We ran DFT (r2SCAN) on the (010) surface of germanium disulfide (GeS2) [Fdd2, No. 43] (slab thickness = 9.4 Å) and found that its ionization potential is 6.50 eV.